{"formula": "PdCdAg2Cl6", "sg": "P1, no. 1", "xc": "r2SCAN+rVV10", "nearest neighbours (Pd–Cl) [Å]": 2.32, "nearest neighbours (Cd–Cl) [Å]": 2.48, "nearest neighbours (Ag–Cl) [Å]": 2.57}